Computed values

r2SCAN gives Zr6CuSn in Fm-3m a net moment of 0.00 μB/atom.

r2SCAN gives MgW2O6 in P42/mnm a density of 8.28 g/cm³, an energy above competing phases of 55 meV/atom and a cohesive energy of 6.27 eV/atom.